Calculated properties

Task: estimate the r2SCAN, of the electrons alone result for zinc-blende aluminum phosphide (F4̄3m).
Answer: refractive index 2.707 and birefringence 0.000
Experiment gives it a refractive index of 3 (zincblende, 300 K).

Task: estimate the r2SCAN, of the electrons alone, at long wavelengths result for CuYAsI (P3̄m1).
Answer: refractive index 2.905 and birefringence 0.713

Q: What does r2SCAN, of the electrons alone, at long wavelengths give for MgPH (C2)?
A: The refractive index is 2.299 and the birefringence is 0.062.

Q: What does r2SCAN, of the electrons alone, at long wavelengths give for BaCl2 (P-62m)?
A: The refractive index is 1.755 and the birefringence is 0.021.
When BaCl2 (monoclinic) is measured, the refractive index is 1.736 (at 589 nm).

Q: What does r2SCAN, of the electrons alone, at long wavelengths give for R-niobium pentoxide?
A: The refractive index is 2.171 and the birefringence is 0.079.
Experimentally, Nb2O5 (B, C2/c) has a refractive index of 2.64 (at 632.8 nm).

Q: What does r2SCAN, of the electrons alone, at long wavelengths give for SrCa₂O₆ (I4/mmm)?
A: The refractive index is 1.782 and the birefringence is 0.066.

Q: What does r2SCAN, of the electrons alone, at long wavelengths give for Sn₂LuCsO₆ (Cmcm)?
A: The refractive index is 1.708 and the birefringence is 0.251.

Task: estimate the r2SCAN, of the electrons alone, at long wavelengths result for NaCa4(BO3)3 (P1).
Answer: refractive index 1.699 and birefringence 0.056

Q: What does r2SCAN, of the electrons alone give for BeCN2 (Cmc21)?
A: The refractive index is 2.249 and the birefringence is 0.756.

Task: estimate the r2SCAN, of the electrons alone, at long wavelengths result for W₂AlGaO₈ (Cm).
Answer: refractive index 2.366 and birefringence 0.560

Q: What does r2SCAN, of the electrons alone, at long wavelengths give for La2Be2O5 (C2/c)?
A: The refractive index is 2.056 and the birefringence is 0.078.

Q: What does r2SCAN, of the electrons alone, at long wavelengths give for CuScAsCl (P3̄m1)?
A: The refractive index is 3.053 and the birefringence is 1.217.

Q: What does r2SCAN, of the electrons alone, at long wavelengths give for Li₃PS₄ (lithium thiophosphate) (R3m)?
A: The refractive index is 2.106 and the birefringence is 0.001.

Q: What does r2SCAN, of the electrons alone, at long wavelengths give for CuLuPbSe₂S (Pnma)?
A: The refractive index is 3.122 and the birefringence is 0.152.

Task: estimate the r2SCAN, of the electrons alone, at long wavelengths result for SrO (strontium oxide) (P6̄m2).
Answer: refractive index 1.906 and birefringence 0.071
In the lab, SrO (Fm-3m) shows a refractive index of 1.871 (at 589 nm).

Q: What does r2SCAN, of the electrons alone, at long wavelengths give for AgSbP2S6 (P21)?
A: The refractive index is 2.570 and the birefringence is 0.138.